Simulation summary

- cubic platinum dialuminide in #225, one N atom captured by the Pt monovacancy, nearest neighbors of N: 4 Al: r2SCAN (remark: rough, from a coarse k-mesh) relaxation volume -4.1 Å³
- monoclinic indium gallium zinc oxide in #10, substitutional osmium on the gallium site (Os_Ga), cation-ordered structure, lowest-energy configuration for each charge state: HSE06 (remark: not checked against measurements) relaxation volume (charge +2, Fermi level at the valence band top) 10.2 Å³, relaxation volume (charge +2, Fermi level at the conduction band bottom) 17.6 Å³
- cubic yttrium(III) oxide, vacant oxygen site (Va_O), most stable geometry for each charge state: r2SCAN (remark: not checked against measurements) relaxation volume (charge +1, Fermi level at the valence band top) 0.9 Å³, relaxation volume (charge +1, Fermi level at the conduction band bottom) 5.3 Å³
- elemental silicon, tin–nitrogen defect pair (Sn_Si–N_i), most stable geometry for each charge state: DD-r2SCAN relaxation volume (charge +1, Fermi level at the valence band top) 17.2 Å³, relaxation volume (charge +1, Fermi level at the conduction band bottom) 14.4 Å³, slope of the formation energy with tensile biaxial strain in the (001) plane (charge +1, Fermi level at the valence band top, minimum over orientations) -220 meV/%, slope of the formation energy with tensile biaxial strain in the (001) plane (charge +1, Fermi level at the valence band top, maximum over orientations) 38 meV/%, slope of the formation energy with tensile strain under uniaxial stress along [110] (charge +1, Fermi level at the valence band top, minimum over orientations) -134 meV/%, slope of the formation energy with tensile strain under uniaxial stress along [110] (charge +1, Fermi level at the valence band top, maximum over orientations) 100 meV/%